Calculated properties

CaWO₃ (space group No. 221); PBEsol; density of states within about 0.2 eV of the Fermi level: 0.320 states/eV per atom; shear modulus (Hill average): 49.91 GPa; Young's modulus (Hill average): 139.0 GPa; elastic constant C11: 435.0 GPa; elastic constant C12: 105.5 GPa; elastic constant C44: 15.65 GPa
ordered Ti₀.₅Hf₀.₅Si₂ (space group No. 22), lattice fixed to that of TiVSi₄; PBE; density of states within about 0.2 eV of the Fermi level: 0.314 states/eV per atom
ordered Co₂Si₀.₅Ge₀.₅ (space group No. 187); PW91; density of states within about 0.2 eV of the Fermi level: 0.940 states/eV per atom
Ag₃Pd₃Sn₂ (space group No. 6); PBEsol; density of states within about 0.2 eV of the Fermi level: 0.356 states/eV per atom
bcc ruthenium; LDA; density of states within about 0.2 eV of the Fermi level: 1.845 states/eV per atom; mean Fermi velocity: 3.889 10⁵ m/s
Sn5Ge4Si (space group R3m); PBE (remark: doubtful); density of states within about 0.2 eV of the Fermi level: 0.075 states/eV per atom
AuGaSTe (space group No. 69), lattice fixed to that of InGaSTe; optB88-vdW; density of states within about 0.2 eV of the Fermi level: 1.130 states/eV per atom
Fe₄CoPt₅ (space group No. 123); BLYP; density of states within about 0.2 eV of the Fermi level: 0.741 states/eV per atom; spin polarisation near the Fermi level: -43.66 %; largest spin moment on one atom: 2.802 μB
InZrCN (space group P4/mmm); PW91; density of states within about 0.2 eV of the Fermi level: 0.210 states/eV per atom; mean Fermi velocity: 7.337 10⁵ m/s
CrTiN₂ (space group No. 123), +3.6% [001] uniaxial strain, lateral dimensions fixed; r²SCAN; density of states within about 0.2 eV of the Fermi level: 0.331 states/eV per atom; mean Fermi velocity: 5.685 10⁵ m/s; spin polarisation near the Fermi level: -11.84 %; largest spin moment on one atom: 2.787 μB; energy relative to the unstrained cell: 19.35 meV/atom; uniaxial stress, positive in tension: 17.05 GPa
titanium aluminide (TiAl) (space group No. 187), under biaxial strain of -3% in the (0001) plane, other dimensions fixed; r²SCAN; density of states within about 0.2 eV of the Fermi level: 0.972 states/eV per atom; mean Fermi velocity: 3.511 10⁵ m/s
NiAuAgPb (space group No. 166), under 5 GPa; PBEsol; density of states within about 0.2 eV of the Fermi level: 0.442 states/eV per atom